Simulation summary

With HSE06 hybrid DFT, we obtain for Bi at the Si position (BiSi) in low quartz (silicon dioxide) a (0/+1) charge transition level above the VBM of 1.93 eV, a (0/+1) charge transition level below the CBM of 5.88 eV, a (−1/0) charge transition level above the VBM of 3.41 eV and a (−1/0) charge transition level below the CBM of 4.40 eV.

Calculations on a Cd vacancy defect (VCd) in CdIn4As4S [R3m, #160] with r2SCAN+rVV10 with HSE06 band edges yield a (−1/0) charge transition level above the VBM of 0.04 eV, a (−1/0) charge transition level below the CBM of 0.44 eV, a (−2/−1) charge transition level above the VBM of 0.15 eV and a (−2/−1) charge transition level below the CBM of 0.32 eV.

With r2SCAN meta-GGA, we obtain for Hf on In's site next to a vacancy of Ga in InGaZnO4 [P2/m] (an ordered alloy) (remark: Hf_In–v_Ga can rearrange into a lower defect) a (−2/−1) charge transition level above the VBM of 0.69 eV.

With HSE06 hybrid DFT, we obtain for Co on Si's site in 6H-SiC [P63mc] (site 2b at 1/3 2/3 0.17) a (0/+1) charge transition level above the VBM of 0.97 eV, a (0/+1) charge transition level below the CBM of 1.95 eV, a (−1/0) charge transition level above the VBM of 1.41 eV, a (−1/0) charge transition level below the CBM of 1.51 eV, a (−2/−1) charge transition level above the VBM of 1.94 eV and a (−2/−1) charge transition level below the CBM of 0.97 eV.

Calculations on interstitial H (H(i)) in BiInS3 [Pnma, #62] with r2SCAN+rVV10 with HSE06 band edges (remark: further charges may be stable) yield a (−1/+1) charge transition level above the VBM of 2.04 eV and a (−1/+1) charge transition level below the CBM of 0.13 eV.

Calculations on Sb on Cd's site in KCdSb [P4/nmm] with HSE06 hybrid DFT (remark: further charges may be stable) yield a (0/+1) charge transition level above the VBM of 0.36 eV and a (0/+1) charge transition level below the CBM of 0.01 eV.

Calculations on N at the O position (NO) in RbBiCr4O14 [P2_1/c, #14] (atomic position 4e: 0.31, 0.1, 0.8) with r2SCAN with HSE06 band edges (remark: further charges may be stable) yield a (+1/+3) charge transition level above the VBM of 1.35 eV, a (+1/+3) charge transition level below the CBM of 2.08 eV, a (−1/+1) charge transition level above the VBM of 1.89 eV and a (−1/+1) charge transition level below the CBM of 1.53 eV.

Calculations on Cr at the Ga position (CrGa) in Ag2GaAlS4 [I-4, #82] with HSE06 hybrid DFT yield a (0/+1) charge transition level above the VBM of 0.44 eV, a (0/+1) charge transition level below the CBM of 2.27 eV, a (−1/0) charge transition level above the VBM of 1.55 eV and a (−1/0) charge transition level below the CBM of 1.15 eV.

Calculations on Cr on Li's site in Li5La5Si4N12 [P-4b2] (site 2c at 0 0.5 0) with r2SCAN with HSE06 band edges yield a (+4/+5) charge transition level above the VBM of 0.03 eV, a (+4/+5) charge transition level below the CBM of 3.51 eV, a (+3/+4) charge transition level above the VBM of 0.30 eV, a (+3/+4) charge transition level below the CBM of 3.24 eV, a (+2/+3) charge transition level above the VBM of 1.23 eV and a (+2/+3) charge transition level below the CBM of 2.31 eV.

Calculations on interstitial H (H(i)) in stannite Cu2HgGeS4 [I-42m, #121] with r2SCAN with HSE06 band edges yield a (0/+1) charge transition level above the VBM of 1.08 eV and a (0/+1) charge transition level below the CBM of 0.01 eV.

With r2SCAN with HSE06 band edges, we obtain for V on Mo's site in Y2MoO3(SeO3)3 [P-1] a (−1/0) charge transition level above the VBM of 1.27 eV and a (−1/0) charge transition level below the CBM of 2.92 eV.

Calculations on N on O's site in BaTeO3 [P21/m] (site 2e at 0.85 0.25 0.89) with HSE06 hybrid DFT (remark: further charges may be stable) yield a (+1/+3) charge transition level above the VBM of 1.28 eV, a (+1/+3) charge transition level below the CBM of 2.61 eV, a (−1/+1) charge transition level above the VBM of 1.86 eV and a (−1/+1) charge transition level below the CBM of 2.04 eV.

Calculations on interstitial H in LiTaO2 [P63/mmc] with r2SCAN with HSE06 band edges (remark: further charges may be stable) yield a (−1/+1) charge transition level above the VBM of 1.75 eV and a (−1/+1) charge transition level below the CBM of 0.94 eV.

Calculations on Dy incorporated on the In sublattice in InGa3O6 [P-1] with r2SCAN with HSE06 band edges (remark: 4f levels left out) yield a (0/+1) charge transition level above the VBM of 0.76 eV and a (0/+1) charge transition level below the CBM of 3.00 eV.

With r2SCAN with HSE06 band edges, we obtain for Y at the Sr position (YSr) in SrLaGaO4 (strontium lanthanum gallate) [I4mm, #107] (remark: further charges may be stable) a (0/+1) charge transition level above the VBM of 4.77 eV and a (0/+1) charge transition level below the CBM of 0.01 eV.

Calculations on a vacancy of O next to interstitial H in monoclinic ZrO2 [P21/c] with HSE06 hybrid DFT yield a (−2/−1) charge transition level above the VBM of 5.07 eV and a (−2/−1) charge transition level below the CBM of 0.14 eV.

Calculations on interstitial O in δ′-SrSiO3 [P21/c] with HSE06 hybrid DFT (remark: further charges may be stable) yield a (−1/0) charge transition level above the VBM of 2.94 eV, a (−1/0) charge transition level below the CBM of 3.57 eV, a (−2/−1) charge transition level above the VBM of 3.07 eV and a (−2/−1) charge transition level below the CBM of 3.44 eV.

Calculations on interstitial La in La2Zn2O5 [Pnma] with DD-RSH-CAM yield a (+2/+3) charge transition level above the VBM of 4.14 eV and a (+2/+3) charge transition level below the CBM of 0.58 eV.

Calculations on Se vacancy in Ag2In2SeS3 [C2] with r2SCAN+rVV10 with HSE06 band edges (remark: further charges may be stable) yield a (0/+2) charge transition level above the VBM of 0.26 eV, a (0/+2) charge transition level below the CBM of 1.08 eV, a (−1/0) charge transition level above the VBM of 1.28 eV and a (−1/0) charge transition level below the CBM of 0.07 eV.

With PBE0, we obtain for a Cu–C defect pair (Cu(i)–C(O)) in corundum (aluminum oxide) (remark: C_O–Cu_i(+7) may not be converged; C_O–Cu_i(+5) can rearrange into a lower defect; C_O–Cu_i(+5) may not be converged; the host may rearrange around C_O–Cu_i(+5); the host may rearrange around C_O–Cu_i(+7); a level of C_O–Cu_i may be missing) a (+5/+7) charge transition level above the VBM of 1.06 eV.

With r2SCAN+rVV10 with HSE06 band edges, we obtain for a Cs vacancy defect (VCs) in CsErCdTe3 [Cmcm, #63] (remark: 4f levels left out) a (−1/0) charge transition level above the VBM of 0.05 eV and a (−1/0) charge transition level below the CBM of 2.15 eV.

Calculations on a Ba vacancy defect (VBa) in BaAl2O(BO3)2 [R32, #155] with r2SCAN with HSE06 band edges (remark: further charges may be stable) yield a (−2/−1) charge transition level above the VBM of 2.44 eV and a (−2/−1) charge transition level below the CBM of 3.95 eV.

Calculations on N at the O position (NO) in CaBi2O4 [C2/c, #15] (8f (0.22, 0.18, 0.16)) with r2SCAN with HSE06 band edges yield a (0/+1) charge transition level above the VBM of 1.04 eV, a (0/+1) charge transition level below the CBM of 2.62 eV, a (−1/0) charge transition level above the VBM of 1.58 eV and a (−1/0) charge transition level below the CBM of 2.09 eV.

With r2SCAN with HSE06 band edges, we obtain for a Ge vacancy defect (VGe) in Lu2Ge2O7 (lutetium pyrogermanate) [P-1, #2] (2i position, fractional coordinates 0.3, 0.33, 0.73) (remark: further charges may be stable) a (−2/0) charge transition level above the VBM of 2.45 eV, a (−2/0) charge transition level below the CBM of 2.85 eV, a (−3/−2) charge transition level above the VBM of 2.85 eV, a (−3/−2) charge transition level below the CBM of 2.46 eV, a (−4/−3) charge transition level above the VBM of 2.86 eV and a (−4/−3) charge transition level below the CBM of 2.45 eV.